wurtzite gallium mononitride, N-Fe pair (N_i–Fe_Ga), M_tot = 4 μ_B at q = 0, M_tot = 3 μ_B at q = -1 by DFT-r2SCAN (remark: such values missed their lab check) -> emission bandwidth at 0 K for hole capture by a center of charge -1 0.29 eV
hydroxylated α-Al2O3(0001) with a bridging OH density of 15.3 nm⁻², band of the Al-O stretch of OH bonded to two Al and Ru (2 modes per cell) at the reacting site after the step O-H* + Ru(EtCp)2 → O-Ru(EtCp)* + EtCpH, A_cell = 1.4 nm² by r2SCAN+rVV10 (remark: the product may have lower forms) -> average length of the stretching bonds 1.839 Å, bond-parallel Cartesian force constant k_∥ between the two bonded atoms 8.6 eV/Å²
monoclinic hafnium(IV) oxide (space group P21/c, #14), Cu-Sc pair (Cu_i–Sc_Hf), defect charge of +2 by DFT-r2SCAN (remark: such values missed their lab check) -> initial-state O 1s BE shift vs. the perfect crystal (avg. of 2 atoms, 1.6 Å from defect center) 1.60 eV, defect-induced change in the 1s binding energy of one oxygen atom 2.0 Å from the center of the defect (initial-state model, relative to the perfect crystal) 0.24 eV, defect-induced change in the 1s binding energy of one oxygen atom 2.4 Å from the center of the defect (initial-state model, relative to the perfect crystal) 0.20 eV, defect-induced change in the 1s binding energy of one oxygen atom 2.7 Å from the center of the defect (initial-state model, relative to the perfect crystal) 0.29 eV, initial-state ΔE_B(O 1s), defective minus perfect crystal, for a single atom 2.8 Å from the defect centre (lower signed value of 2 site types there) 1.75 eV, initial-state chemical shift of the oxygen 1s binding energy, referenced to the perfect lattice, for the atom with the higher value of 2 distinct kinds lying 2.8 Å from the centre of the defect 1.81 eV
reaction Al(acac)Cl* → AlCl* + acac* on Al/Cu-terminated θ-CuAl2(101), acac: acetylacetonate by harmonic transition-state theory on optB88-vdW//rev-vdW-DF2 (remark: the same calculation in rev-vdW-DF2 missed its lab check on barriers; DFT didn't follow the whole path) -> log10 of the rate constant of the forward reaction in s⁻¹ at 200 °C 1.3, log10 of the rate constant of the forward reaction in s⁻¹ at 300 °C 3.7, log10 of the rate constant of the forward reaction in s⁻¹ at 400 °C 5.4, log10 k_b (s⁻¹ per site, unit coverages) at 300 °C 9.2
hexagonal germanium(IV) oxide, K at an interstitial site (K_i) by DD-RSH-CAM (remark: a lower state may be missing; this method missed its lab check on levels) -> ZPL position for hole capture by a center of charge 0 8.15 eV, reorganization energy for hole capture by the q = 0 defect 2.15 eV, average phonon energy ⟨ħω⟩ for hole trapping at a defect of charge 0 65 meV, lower bound on the HR factor for hole capture at charge 0 33.0, classical hole capture barrier (q = 0) 4.19 eV, luminescence band maximum for radiative capture of a hole by the defect with charge 0 6.00 eV
HfO2:(La,Nb) in the polar Pca2₁ phase, on 6.25% and 6.25% of cation sites respectively, (001) film, in-plane biaxial strain 0%, a single quasi-random Hf28La2Nb2O64 configuration, best (lowest) unconstrained path found for reversing P in 32 f.u. by DFT-r2SCAN (remark: not checked against measurements) -> energy barrier for polarization reversal 42.1 meV per formula unit
N_O at the 90° head-to-tail (101) DW in tetragonal PbTiO3, defect at (0.5, 0.5, 0) in the nonpolar prototype cell, charge -1, areal density on the wall of 1 per 89 Å² by r2SCAN+rVV10 (remark: not checked against measurements; the periodic cell distorts the wall's potential step; uncorrected for its images' field, which can attract the wall; a lower bound) -> maximum cumulative energy rise as the domain wall passes the defect, easier direction 0.102 eV, maximum cumulative energy rise as the domain wall passes the defect, harder direction 0.111 eV
Mo3Si (space group Pm-3n), Cr3Si-type structure, in tension along [111], other stresses relaxed by RPBE -> true stress at 1% tensile strain 2.73 GPa, true stress at 2.5% tensile strain 6.59 GPa, true stress at 5% tensile strain 12.4 GPa, true stress at 7.5% tensile strain 17.4 GPa, true stress at 10% tensile strain 21.5 GPa, true stress at 12.5% tensile strain 24.7 GPa
monoclinic zirconium(IV) oxide, Rh substituting for Zr (RhZr), charge -3, atom: O with 2 Zr at 2.02 to 2.14 Å and 1 Rh at 2.09 Å, 2.1 Å from the defect by HSE06 ΔSCF on r2SCAN geometries (remark: such values missed their lab check) -> O 1s core-level shift relative to the same site in the perfect crystal -0.87 eV, O 1s binding energy minus its site-averaged value in the defect-free lattice -1.12 eV
regular Si-Si bond with added 2 H near the interface of SiO2 on Si0.75Ge0.25(001) strained to Si, located in Si0.75Ge0.25, interface 1 at a distance of 1.6 Å by DFT-HSE06 (remark: one site in one model; the defect moves or rebonds away from this site; its depth differs with its charge; this method missed its lab check) -> isotropic 73Ge hyperfine parameter at the most spin-polarized atom in charge state +1 -125.8 MHz
α-cristobalite SiO2(101) surface with 4.9 single silanol groups per nm², Sn atom (in C6H18SbSi2Sn; bonded to Sb, and to O of the surface) of the adsorbed product of the step O-SnCl* + Sb(SiMe3)3 → O-Sn(Sb(SiMe3)2)* + SiMe3Cl (earlier: SnCl2 binds at O-H and loses Cl as HCl), 0.61 nm⁻² coverage by HSE06 ΔSCF on r2SCAN+rVV10 geometries (remark: its lab check passed, but had no case like this; its calibration, in a metal, may not carry over; the product may have lower forms; less sure, as electrons probably drifted into a level that the hole pulls down) -> binding energy E_b of the tin 3d5/2 level with respect to the vacuum level of the surface without adsorbates (calibrated to one measured line) 491.75 eV
magnesium aluminium oxide spinel, Pt at an interstitial site (Pt_i), chemical potentials referenced to the elemental phases by r2SCAN with HSE06 band edges (remark: a lower state may be missing; not checked against measurements) -> formation energy with the Fermi level at midgap 8.30 eV, most stable charge state with the Fermi level at midgap 0.00 e
Si–F bond-breaking reaction of Si(OH)3-F with water in the aqueous phase, pure water, 6 explicit water molecules added, via the associative pathway by r2SCAN-D4/SMD//B3LYP-D4 (remark: this method missed its lab check; in ωB97M-V/SMD it lies below a neighboring minimum, so is no barrier from that side) -> TS2 free energy referenced to the free reactants (H-transfer step, T = 25 °C) 26.8 kJ/mol
O_i near the SiO2/Al0.25Ga0.75N interface, both polar faces of Al0.25Ga0.75N, 0.5 Å into the amorphous SiO2 from interface 2, the N face, (000-1), of Al0.25Ga0.75N against SiO2, bonded to 1 Ga + 1 Si at charge +2, bonded to 1 Ga + 1 Si at charge -2, Fermi level at the VBM of Al0.25Ga0.75N, against O2 molecules by HISS (remark: one site in one model; includes a wider rearrangement of the stack; an unsure charge correction; its depth differs with its charge; not checked against measurements) -> E^f (q = -2) 5.28 eV
Ga vacancy near the Si3N4/Al0.25Ga0.75N interface, polar faces, site 5.8 Å inside Al0.25Ga0.75N from interface 1, where the metal face (0001) of Al0.25Ga0.75N meets Si3N4, with 4 N nearest neighbours by DFT-HSE06 (remark: one site in one model; the defect moves or rebonds away from this site; this method missed its lab check) -> vertical CTL from q = +4 to q = +3 with respect to the Al0.25Ga0.75N VBM 0.77 eV, E_rel (q: +4 → +3, after the vertical transition) 0.75 eV, ΔQ between the relaxed geometries of charge states +4 and +3 1.8 amu^½ Å
amorphous multicomponent oxide with In, Ga and Zn cations in a mole ratio of 3:2:1, O atom (bonded to 3 Ga; 3.07 Å from the defect) at an O vacancy (charge 0; the missing O was bonded to 1 In, 1 Ga and 1 Zn; nearest metals Zn at 2.1 Å, In at 2.3 Å, Ga at 2.5 Å, Ga at 2.6 Å and Zn at 3.2 Å) by HSE06 on r2SCAN geometries (remark: such values missed their lab check; a learned potential made the glass) -> ¹⁷O quadrupolar coupling constant C_Q 5.91 MHz